Calculated properties

AlTi₃Zn (Cmcm, No. 63); r2SCAN; average volume per atom 16.1 Å³/atom